Computed values

TaMoReS6 (space group P1) by r²SCAN+rVV10 → net magnetization 0.00 μ_B/atom